First-principles data

| compound | system | method | remark | d_min(Ta–Ta) [Å] | maximum Ta–Ta bond length [Å] | d(Ta–Cl_ads) [Å] | d(Ta–Hf_ads) [Å] |
|---|---|---|---|---|---|---|---|
| bare Ta(110) slab | surface Ta atom (bonded to 10 Ta, and to Cl and Hf of the adsorbate; 0.1 Å below the adsorbate-free surface's top heavy atom; one of 2 alike) beside intact adsorbed HfCl4, surface coverage 0.81 nm⁻² | r²SCAN+rVV10 | partly dissociated, with a bond stretched by over 18% | 2.73 | 3.30 | 2.61 | 2.76 |